Simulation summary

| Crystal | Space group | Case | Theory | Remark | Result |
|---|---|---|---|---|---|
| Ga3In3P2Sb4 | Cm, no. 8 | - | mBJ | doubtful: the gap is so narrow that the bands may be crossed or inverted | calculated band gap 0.1 eV |
| In2S3 (indium(III) sulfide) | R-3c, no. 167 | under uniaxial strain of +0.5% in the [11-20] direction | DFT (PBEsol) | - | mean electron effective mass 0.07 electron masses |
| Sn4Si3Ge | P3m1 | -1.5% biaxial strain in the (0001) plane | HSE06 hybrid DFT | - | strain normal to the (0001) plane 0.583 % |
| U2N2Te | I4/mmm | - | r2SCAN meta-GGA | - | net magnetic moment 0.8 μB per atom |
| β-magnesium molybdate | - | - | r2SCAN meta-GGA | - | mean electron effective mass 3.38 electron masses |
| C8H10N14O4 | P-1, no. 2 | - | r²SCAN+D3(BJ) | - | calculated band gap 2.2 eV |
| C8H28F6N2O4V2 | P-1, no. 2 | - | r²SCAN+D3(BJ) | - | largest spin moment on one atom 0.793 μB |
| Pt2Ag3 intermetallic | I4/mmm, no. 139 | - | SevenNet-0 (machine-learned potential) | - | volume 17 Å³ per atom |